DFT results

## OH-terminated amorphous SiO2 (4.1 OH nm⁻²), reaction O-H* + Ru(EtCp)2 → O-Ru(EtCp)* + EtCpH (Ru(EtCp)2 = bis(ethylcyclopentadienyl)ruthenium) at a full inhibitor layer of trimethoxy(phenyl)silane (bound by SiPh(OMe)3 + H* → SiC8H11O2* + CH4O; 2.1 per nm²), less one molecule per cell,, cell footprint 1.45 nm², gas pressure set to 10 Pa
transition-state theory on rev-vdW-DF2//r²SCAN+rVV10 results
remark: not checked against measurements; one patch of a glass that a learned potential made; the reference layer relaxed to a lower form; the slab has a lower form; with estimated vibrations
log10 of the rate constant of desorption of the gaseous product in s⁻¹ (250 °C): 3.0